Simulation summary

At the r2SCAN level, a (011) slab of orthorhombic magnesium sesquicarbide (Mg$_{2}$C$_{3}$) (Pnnm) shows a surface formation energy of 0.9 J/m^2.

According to PBE0, RbScTi2O6 (R-3) has a formation energy per atom of -3.2 eV/atom.

According to r2SCAN, YTiNbO6 (P21/c) has a shear modulus of 79 GPa and a Young modulus of 205 GPa.

At the r2SCAN level, rhombohedral Ca$_{3}$O$_{4}$Y (R$\bar{3}$m) shows a ρ$_{calc}$ of 4.12 g/cc, a decomposition energy ΔE$_{d}$ (compound minus competing phases) of 58 meV/atom, an atomization energy per atom of 5.88 eV/atom and a DOS at E$_{F}$ of 0.12 per eV per atom.

At the r2SCAN level, monoclinic Al$_{7}$O$_{23}$P$_{5}$ (C2) shows a formation energy per atom of -2.9 eV/atom.

At the r2SCAN level, rhombohedral AlCr$_{2}$MnV (R3m) (temperature: 300) shows a proportion of heat-carrying phonon scattering due to four-phonon interactions in an r2SCAN BTE calculation at 300 K of 5.0 % and a phonon mean-free-path at a normalised accumulated thermal conductivity of 0.5 at 300 K (Peierls–Boltzmann equation, r²SCAN) of 67.1 nm.

At the HSE06 level, tetragonal Ca$_{9}$Mg$_{2}$Si$_{2}$Te$_{7}$ (I4/mmm) shows an average volume per atom of 30 Å³ per atom.

At the r2SCAN level, monoclinic Al$_{2}$Au$_{3}$CuGa$_{2}$Te$_{8}$ (P2) shows a net magnetization of 0.0 Bohr magnetons per atom.

At the r2SCAN+U level, ordered spinel Ge$_{3}$Li$_{2}$NiO$_{8}$ shows a r2SCAN+U BTE phonon MFP at 50% thermal conductivity accumulation at 300 K of 140.7 nm and a four-phonon contribution to the total scattering rate of heat-carrying phonons at 300 K (BTE, r2SCAN+U) of 1.8 %.

According to r2SCAN+rVV10, orthorhombic Te$_{3}$V (Cmcm) has a ρ$_{calc}$ of 7.14 g/cc, a decomposition energy ΔE$_{d}$ (compound minus competing phases) of 162 meV/atom, an atomization energy per atom of 3.36 eV/atom and a DOS at E$_{F}$ of 0.38 per eV per atom.

At the Boltzmann equation in the hybrid HSE06 level, tetragonal Ge$_{2}$Ru$_{4}$TiZr (P4/mmm) (temperature: 300) shows an average lattice thermal conductivity at 300 K from the Boltzmann transport equation (HSE06) of 22.00 W m⁻¹ K⁻¹, a smallest principal value of the HSE06 BTE lattice thermal conductivity tensor at 300 K of 21.55 W m⁻¹ K⁻¹, a ratio of maximum to minimum directional lattice thermal conductivity at 300 K from the Boltzmann transport equation with HSE06 of 1.03, a HSE06-BTE average phonon linewidth normalized by frequency at 300 K of 0.30 % and a wave-like tunneling fraction of κ$_{L}$ at 300 K from the Boltzmann transport equation with HSE06 of 1.00 %.

According to r2SCAN+rVV10, tetragonal In$_{27}$Rb$_{8}$Sb$_{19}$ (P$\bar{4}$) has a shear modulus of 19 GPa and a Young modulus of 48 GPa.

At the PBE0 level, RaF2 (Fm-3m) shows a computed E$_{gap}$ of 8.7 eV.

At the r2SCAN+U level, IrMoO4 (Cmmm) shows an average volume per atom of 11 Å³ per atom.

According to r2SCAN, a (01$\bar{1}$8) slab of rhombohedral AlCo$_{4}$Mn$_{2}$Si (R$\bar{3}$m) has an E$_{vac}$ − E$_{F}$ of 4.8 eV.

At the a thermal average over PBEsol's bands (fitted to HSE06's, with spin-orbit coupling) level, orthorhombic Al$_{2}$InSb$_{3}$ (Imm2) shows a HSE06 hole conductivity mass m*$_{cond}$ of 0.357 m0.

At the r2SCAN level, MoAlGe (P3212) shows a formation energy per atom of -0.3 eV/atom.

At the r2SCAN+U level, NiWO4 (P-1) shows a net magnetization of 0.0 Bohr magnetons per atom.

At the r2SCAN level, SmWO3N (P-1) shows a formation energy per atom of -2.5 eV/atom.

According to r2SCAN, V2Cr2C3 (Cmcm) has a computed E$_{gap}$ of 0.0 eV.

According to r2SCAN, cubic zirconium dodecaboride (ZrB$_{12}$) (Fm$\bar{3}$m) (spin-orbit: if heavy) has a logarithmically averaged phonon energy ħω_log of 20.3 meV, a London magnetic penetration depth of the defect-free crystal (r2SCAN plus any SOC correction) of 39 nm, a ξ$_{clean}$ (r²SCAN, incl. spin-orbit coupling correction, if any) of 179 nm, a relative spread of the superconducting gap over the Fermi surface (r2SCAN, with any SOC correction) of 11 % and a λ × mean-squared phonon energy from r2SCAN (SOC correction included, if any) of 1259 meV².

According to r2SCAN, tetragonal AgAs$_{2}$Eu$_{2}$H$_{2}$In (P$\bar{4}$m2) has a formation energy per atom of -0.7 eV/atom.

According to r2SCAN, Cu7S3Cl4 (P3m1) has a bulk modulus K of 36 GPa.

According to r2SCANh, delafossite CuCoO2 (R-3m) has a formation energy per atom of -1.2 eV/atom.

At the r2SCAN level, the (100) surface of rock-salt VH (Fm-3m) shows a surface formation energy of 1.8 J/m^2.

According to Boltzmann equation in PET-MAD, on a structure that the potential relaxed and DFT didn't, rhombohedral Al$_{3}$KP$_{4}$Sn (R3m) (temperature: 300) has an off-diagonal fraction κ$_{OD}$/κ$_{L}$ at 300 K (phonon Boltzmann transport, MLFF) of 0.79 %, a proportion of heat-carrying phonon scattering due to 4-phonon interactions at 300 K (Peierls-Boltzmann equation, machine-learning force field) of 11.8 %, a phonon mean free path at 50% cumulative lattice thermal conductivity at 300 K (BTE, machine-learning potential) of 29.0 nm, a MLIP lattice thermal conductivity in the a direction at 300 K from the phonon BTE of 14.50 W m⁻¹ K⁻¹, a κ$_{ph}$,b (300 K, MLIP + BTE) of 14.50 W m⁻¹ K⁻¹ and a lattice thermal conductivity along the c axis at 300 K (BTE, MLIP) of 2.25 W m⁻¹ K⁻¹.

According to r2SCAN, a (121) slab of triclinic AlCu$_{3}$GeS$_{5}$ (P1) (remark: may be polar) has a surface formation energy of 0.6 J/m^2.

At the Slack's formula on r2SCAN's elastic constants level, tetragonal Be$_{5}$PtTe$_{6}$ (P4$_{2}$/mmc) shows a κ$_{lat}$ at 300 K from Slack's equation of 2.0 W m⁻¹ K⁻¹.

According to strained cells' levels (r2SCAN, without spin-orbit coupling), tetragonal cadmium diarsenide (CdAs$_{2}$) (I4$_{1}$22) (temperature: 900, bands: hse06, carriers: electrons, doping: 19) has a deformation potential Ξ of the conduction band of 3.8 eV.

At the r2SCAN, from the optical spectrum level, tetragonal niobium dioxide (NbO$_{2}$) (I4$_{1}$/amd) shows a free-carrier plasma frequency ω$_{p}$ of 5.03 eV.

At the r2SCAN's bands fitted to HSE06's (with spin-orbit coupling) level, cubic CdGa$_{12}$K$_{4}$P$_{4}$Sb$_{6}$ (I$\bar{4}$3m) (temperature: 300, bands: hse06, doping: 19) shows a band gap (+) or band overlap (−) of the band structure used, in HSE06 with SOC of 1.06 eV.

According to r2SCAN, rhombohedral Be$_{2}$NiY (R$\bar{3}$m) has a formation energy per atom of -0.2 eV/atom.